Calculated properties

Task: estimate the ωB97X-D3(BJ) result for gaseous MgCp(OtBu) (name: (tert-butoxo)(cyclopentadienyl)magnesium).
Answer: ZPVE 5.729 eV

Task: estimate the HSE06 result for a C dangling bond (backed by three Si, a C adatom over a second-layer C) with P in place of the C near the interface of SiO2 on the polar faces of 4H-SiC (0.4 Å inside the amorphous SiO2 layer from interface 1, which it forms with the Si face ((0001)) of 4H-SiC) (remark: one site in one model).
Answer: total spin magnetic moment (q = +2) 0.00 Bohr magnetons, d(P–C), shortest bond of the P atom, q = +2 2.059 Å and Q(P) from IAO analysis, charge state +2 0.14 e

Q: What does transition-state theory on r2SCAN+rVV10 give for one Ar atom in a-La2Si2O7 (at one cell's bottleneck, in a ring of 2 La, 4 Si and 6 O atoms, centred 1.58 Å from the nearest atom of the undisturbed glass, closest contact Ar to Si 2.64 Å) (remark: not checked against measurements; a learned potential made the glass; bonds of the glass change; one of the path's saddles is unconfirmed, so the barrier may be too low; uncertain by an order of magnitude or more; a real film may be far more permeable)?
A: The log10(P in mol/m/s/Pa) for the given cell, dilute-gas regime, 25 °C is -67.8, the log10(P in mol/m/s/Pa) for the given cell, dilute-gas regime, 200 °C is -47.9, the log10(P in mol/m/s/Pa) for the given cell, dilute-gas regime, 400 °C is -37.8 and the log10(P in mol/m/s/Pa) for the given cell, dilute-gas regime, 900 °C is -27.6.

Task: estimate the PBEsol ΔSCF on r2SCAN+rVV10 geometries result for an N atom (in C4H12N2Sb; bonded to 2 C and Sb; one of 2 alike) of the adsorbed product of the step N-H* + Sb(NMe2)3 → N-Sb(NMe2)2* + HNMe2 on β-Si3N4 (0001) with surface densities of 6.0 nm⁻² for NH2 and 6.0 nm⁻² for NH (at a coverage of 0.67/nm²) (remark: its lab check passed, but had no case like this; the product may have lower forms; less sure, as electrons probably drifted into a level that the hole pulls down).
Answer: BE(N 1s) relative to E_vac of the surface prior to adsorption (single-line experimental calibration) 402.43 eV and ΔEB(N 1s) relative to the substrate line 1.88 eV

Task: estimate the r2SCAN ΔSCF result for an In atom (neighbours O at 2.15, 2.18, 2.21, 2.23, 2.24 and 2.29 Å; nearest metal Zn at 3.14 Å; 2.35 Å from the defect) at interstitial H (charge +1; as a hydroxyl; nearest metals In at 2.4 Å, Zn at 2.5 Å, Zn at 2.6 Å, In at 2.6 Å and In at 2.6 Å) in In-Ga-Zn oxide (amorphous, 3:1:1 metal atomic ratio) (remark: not checked against measurements; a learned potential made the glass; without the cell's charged background, about 0.2 eV higher per unit of positive charge).
Answer: In 3d core-level binding energy shift relative to the In average in the defect-free film 0.30 eV

Task: estimate the r2SCAN result for an O atom (bonded to 1 Ga and 2 Zn at 1.80 to 1.95 Å) in Ga-Zn-O in the amorphous phase (Ga:Zn at. ratio 1:5) (quenched structure 7, no defects) (remark: such values missed their lab check; a learned potential made the glass).
Answer: ¹⁷O NMR quadrupolar coupling parameter C_Q 6.11 MHz and EFG asymmetry parameter η 0.64

Task: estimate the r2SCAN result for an In atom (bonded to 6 O; 2.49 Å from the defect) at interstitial H (charge +1; as a hydroxyl; nearest metals Ga at 2.5 Å, In at 2.5 Å, In at 2.6 Å, In at 2.6 Å and In at 3.1 Å) in In-Ga-O in the amorphous phase (In:Ga at. ratio 3:1) (remark: not checked against measurements; a learned potential made the glass; without the cell's charged background, about 0.2 eV higher per unit of positive charge; with the core hole its sign may differ).
Answer: In 1s binding energy shift in the initial-state approximation, relative to the In mean in the pristine film -0.06 eV and In 1s binding energy shift without final-state effects, relative to the same atom in the absence of the defect 0.09 eV

Task: estimate the r2SCAN result for a Ga atom (neighbours O at 1.80, 1.85, 1.89 and 1.93 Å; nearest metal In at 2.92 Å; 1.67 Å from the defect) at an O vacancy (charge +2; the missing O was bonded to 1 In and 2 Ga; nearest metals Ga at 1.7 Å, Ga at 2.2 Å, In at 2.3 Å, Zn at 3.1 Å and In at 3.3 Å) in In-Ga-Zn oxide (amorphous, 2:1:1 metal atomic ratio) (remark: not checked against measurements; a learned potential made the glass; includes a lasting rearrangement of the glass; without the cell's charged background, about 0.2 eV higher per unit of positive charge; with the core hole its sign may differ).
Answer: Ga 1s binding energy shift in the initial-state approximation, relative to the Ga mean in the pristine film 0.32 eV and Ga 1s binding energy shift without final-state effects, relative to the same atom in the absence of the defect 0.62 eV

Task: estimate the r2SCAN+rVV10 result for a surface O atom (bonded to H and Si, and to Ni of the adsorbate; donating an H bond to O; 0.3 Å below the adsorbate-free surface's top heavy atom) beside the adsorbed product of the step Ni(CO)4 → Ni(CO)3* + CO on α-cristobalite SiO2(101) with 4.9 Q³ silanols/nm² (at a coverage of 0.61/nm²) (remark: the product may have lower forms).
Answer: O-H bond distance 0.97 Å, O-Si bond distance 1.65 Å, O–Ni bond length to the adsorbate 2.16 Å and H···O distance as donor D in D–H···O 2.18 Å

Q: What does harmonic transition-state theory on r2SCAN+rVV10//rev-vdW-DF2 give for SiIN(C(CH3)(NCH(CH3)2))(CH(CH3)2)* → SiN(C(CH3)(NCH(CH3)2))(CH(CH3)2)* + I* on Ni/Si-terminated NiSi(010) (axes b < a < c) (remark: the same calculation in rev-vdW-DF2 missed its lab check on barriers)?
A: The log10(k1/s⁻¹), forward step, T = 200 °C is 11.6, the log10(k1/s⁻¹), forward step, T = 300 °C is 11.8 and the log10(k1/s⁻¹), forward step, T = 400 °C is 12.0.

Task: estimate the ωB97M-V//r2SCAN+rVV10 result for the reaction O-H* + Si2Cl6 → O-Si(SiCl3)Cl2* + HCl (first ligand exchange; SiCl3 = trichlorosilyl) on GaAs(110) passivated with OH on Ga and H on As, one on each top-layer atom (A = 1.35 nm² per surface cell) (remark: not checked against measurements).
Answer: ΔE_ads before reaction (negative if bound) -0.97 eV, reaction energy from separated reactants to separated products -0.99 eV, E_rxn with the gaseous product still adsorbed, relative to the separated reactants -1.18 eV and product desorption energy 0.19 eV

Task: estimate the optB86b-vdW on r2SCAN geometries result for vacancy-assisted tungsten migration in trimolybdenum silicide (Pm-3n) (Mo-site substitutional–vacancy pair, vacancy also on the Mo site) (remark: the same calculation in r2SCAN missed its lab check; an upper bound).
Answer: diffusion activation energy at constant vacancy concentration 3.04 eV